Simulation summary

crystal  symmetry  method  mean bond length at the Br site for 14-fold coordination [Å]
Ba2CN2Br2  C2/m  r2SCAN  3.708